Computed values

| Crystal | Symmetry | Case | Theory | Remark | Result |
|---|---|---|---|---|---|
| orthorhombic antipolar ZrO2 (space group No. 61, Pbca) containing lanthanum on 6.25% of its cation sites and charge-balancing oxygen vacancies on 1.56% of its O sites | - | clamped to the polar phase's (111) plane at -2% biaxial strain, in its own lowest orientation, one quasi-random Zr30La2O63 cell | DFT (PBEsol) | not checked against measurements | shortest edge of the pseudocubic cell 5.016 Å; middle edge of the pseudocubic cell 5.075 Å; longest edge of the pseudocubic cell 5.239 Å |
| m-HfO2 | - | vanadium on the hafnium site, charge +2, spin 1/2, about C1 symmetry, nucleus: Hf with 7 O at 2.01 to 2.29 Å, 2.14 Å from the atom with the most spin | PBEsol on HSE06 geometries | hardly checked against measurements for such a metal; a lower, rearranged state exists; the isotropic part lacks core polarization | isotropic ¹⁷⁷Hf hyperfine coupling a -13.0 MHz; axial ¹⁷⁷Hf hyperfine coupling b (A∥ = a + 2b) -0.56 MHz |
| adsorbate-free Al(111) | - | W atom (in C5O5W; bonded to 5 C, and to 3 Al of the surface) of the adsorbed product of the step W(CO)6 → W(CO)5* + CO*, coverage 0.91 per nm² | r2SCAN ΔSCF on r2SCAN+rVV10 geometries | its lab check passed, but had no case like this; its calibration, in a metal, may not carry over; the product may have lower forms; less sure for a transition metal in a compound | core-level W 4f7/2 binding energy (from the Fermi level, calibrated to one measured line) 31.73 eV |
| zinc-blende GaAs | - | tantalum on the gallium site, charge +2 | r2SCAN meta-GGA | such values missed their lab check; one k-point can split like atoms by about 0.3 eV | initial-state As 3d binding-energy shift from the perfect crystal (mean over 4 atoms 2.5 Å from the defect's centre) 0.54 eV |
| bare Co(0001) | - | ordered monolayer of the carboxylic acid C11H5F17O2 (R-COOH → RCOO* + ½ H2, R = 1H,1H,2H,2H-perfluorodecyl), 3.17 molecules per nm², 1 per cell | BEEF-vdW on rev-vdW-DF2 geometries | this kind of calculation missed its lab check; such changes were mostly too negative | change in work function on coating 0.66 eV |
| Ca and Si co-doped wurtzite AlN (16.7% and 16.7% of cation sites, respectively) | - | (0001) film at -3% biaxial strain, one quasi-random Al32Ca8Si8N48 cell, lowest unconstrained path found for polarization reversal in 48 formula units | HSE06 on r2SCAN+rVV10 geometries | - | calculated band gap (at the transition state) 3.80 eV |
| gaseous BCl2(NC4H8) | - | name: dichloro(pyrrolidino)borane | r2SCAN-D4//ωB97X-D3(BJ) | this method's mean absolute error is over its lab check's limit | vertical ionization energy 8.92 eV |
| GeSe in non-crystalline form | - | reaction Ge-Ge + HCl → Ge-Cl + H-Ge of one molecule with one Ge-Ge bond, at one 2.6 Å bond picked for a low transition state, with the attacked Ge bonded to 3 Se and 1 Ge, and the leaving Ge to 2 Se and 1 Ge at angles of 92° and 93° to the bond | rev-vdW-DF2 on r2SCAN+rVV10 geometries | the same calculation in r2SCAN+rVV10 missed its lab check on reaction energies; a learned potential made the glass; the attacked bond doesn't fully break | reaction energy (from the free gas and the empty glass, negative if favourable) 0.45 eV |
| aqueous SiF3-OPO(OH)2 + HF2⁻ reaction (Si–O cleavage, cluster model of phosphosilicate glass) | - | 3 further explicit waters, etchant at 1 mol/L, associative path | ωB97M-V/C-PCM//B3LYP-D4 | this method missed its lab check | Gibbs energy of the reactant complex relative to the separated reactants (25 °C) -15.7 kJ/mol |
| reactant complex (RC) for ReCl5 + (CH3)3CNH2 → Re((CH3)3CNH)Cl4 + HCl (protolysis, gas phase) | - | triplet | ωB97X-V | - | total Hirshfeld charge on the first reactant's atoms -0.25 e; net spin population on the first reactant's atoms 1.98 |
| Ni | Fm-3m, cubic | free-standing (110) slab, 1.84 nm thick,, 15 atomic layers, 300 K, current along [1-10] | DFT (PBEsol) | not checked against measurements | ballistic conductance per width 36.3 G₀/nm; ballistic conductance per cross-sectional area 1.53 ×10¹⁵ S/m²; ratio to the bulk's ballistic conductance per area 0.804; ratio to the bulk's conductivity (at the same constant relaxation time) 0.796; share of the ballistic conductance in the majority spin channel 34 % |
| non-crystalline In–Ga–Zn oxide with [In]:[Ga]:[Zn] = 3:2:1 | - | O atom (bonded to 2 In and 1 Ga; 2.74 Å from the defect) at interstitial H (charge -1; as a hydroxyl; nearest metals Ga at 2.4 Å, Ga at 2.5 Å, In at 2.6 Å, In at 2.9 Å and Ga at 3.3 Å) | HSE06 on r2SCAN geometries | such values missed their lab check; a learned potential made the glass; metals trap two of the electrons, and in HSE06 such forms are almost never as stable as charge +1 | quadrupole coupling C_Q of ¹⁷O 5.76 MHz |
| (0001) surface of β-Si3N4 covered with NH2 (6.0 nm⁻²) and NH (6.0 nm⁻²) | - | reaction NH2* + aniline → NHPh* + NH3 (surface group's replacement), 1.50 nm² cell | HSE06-D3(BJ)//r2SCAN+rVV10 with a ωB97M-V cluster correction | not checked against measurements | adsorption energy before reaction (negative if bound) -0.61 eV; reaction energy (from the separated reactants to the separated products) 0.13 eV; reaction energy (from the separated reactants to the adsorbed products, before desorption) -0.13 eV; desorption energy of the gaseous product 0.26 eV |
| 4H-SiC | P63mc | Al on Si's site next to interstitial F, on the hexagonal site of Si, net spin 1 μB at charge -1 and 0 μB at charge -2 | HSE06 + one-dimensional multiphonon theory | one charge is never the lowest (negative U); the pair isn't bound at some charges; from an extrapolated curve; near or past the s-wave limit, so it only shows fast capture; such values missed their lab check badly, and real capture can be far faster | direct multiphonon capture cross-section at 300 K (hole capture at charge -2) 4.3e-13 cm²; direct multiphonon capture cross-section at 150 K (hole capture at charge -2) 7.3e-13 cm²; direct multiphonon capture cross-section at 450 K (hole capture at charge -2) 3.6e-13 cm²; direct multiphonon capture coefficient at 300 K (hole capture at charge -2) 3.9e-06 cm³/s; activation energy of the capture cross-section near 300 K (hole capture at charge -2) -0.01 eV |
| Si–Si bond rupture in aqueous medium with F⁻ as the etching species (silicon represented by the cluster SiF3–SiH2SiH3) | - | 3 further explicit waters, etchant at 1 mol/L, associative path | ωB97M-V/SMD//B3LYP-D4 | this method missed its lab check | gas-phase electronic part of the Gibbs energy barrier at 25 °C 87.6 kJ/mol; continuum solvation part of the Gibbs energy barrier at 25 °C -23.4 kJ/mol; zero-point part of the Gibbs energy barrier at 25 °C -2.2 kJ/mol; thermal enthalpy part of the Gibbs energy barrier at 25 °C -5.4 kJ/mol; entropic (-TΔS) part of the Gibbs energy barrier at 25 °C 12.0 kJ/mol |
| the gas-phase dissociative ionization e⁻ + Nb(tBu)F4 → Nb(tBu)F3⁺ + F + 2 e⁻ | - | - | B2GP-PLYP-D3(BJ)//ωB97X-D3(BJ) | not checked against measurements | thermochemical threshold energy at 0 K 12.28 eV |